Calculated properties

Calculations on BaCu2B2 [I4/mmm] with DFT (PBEsol) yield a N(E) within ~0.2 eV of E_F of 0.344 states/eV per atom, a Hill shear modulus of 39.70 GPa, a Young's modulus (Voigt–Reuss–Hill average) of 101.6 GPa, an elastic modulus C11 of 186.0 GPa, an elastic modulus C12 of -3.55 GPa and an elastic modulus C13 of 51.14 GPa.
Calculations on Hf₆N₂O [P3̄1m] (at a pressure of 5 GPa) with AM05 yield a N(E) within ~0.2 eV of E_F of 0.658 states/eV per atom.
Calculations on CrB-type ScSi [Cmcm] (at 2.5 GPa) with DFT-LDA yield a N(E) within ~0.2 eV of E_F of 0.513 states/eV per atom and an average Fermi velocity of 4.314 10⁵ m/s.
With r2SCAN meta-GGA, we obtain for L12 NbRu₃ (-2.4% biaxial strain in (111), no Poisson relaxation) a N(E) within ~0.2 eV of E_F of 0.965 states/eV per atom, an average Fermi velocity of 5.452 10⁵ m/s, a strain energy E_s of 39.43 meV per atom and a mean in-plane stress (negative in compression) of -19.39 GPa.
With DFT (PBEsol), we obtain for Y2Pt3Si [R-3m] a N(E) within ~0.2 eV of E_F of 0.392 states/eV per atom, a Hill shear modulus of 81.42 GPa, a Young's modulus (Voigt–Reuss–Hill average) of 210.5 GPa, an elastic modulus C11 of 313.2 GPa, an elastic modulus C12 of 99.06 GPa and an elastic modulus C13 of 100.7 GPa.
Calculations on In₄NP₂Sb [P4̄m2] with TM yield a N(E) within ~0.2 eV of E_F of 0.099 states/eV per atom.
Calculations on yttrium scandium carbide (Y₂Sc₆C) [Fm3̄m] with DFT-LDA yield a N(E) within ~0.2 eV of E_F of 1.711 states/eV per atom.
With r2SCAN meta-GGA, we obtain for Ga₃SbNAs₃ [Pmm2] (at the lattice parameters of Ga₃AlNAs₃) a N(E) within ~0.2 eV of E_F of 0.392 states/eV per atom.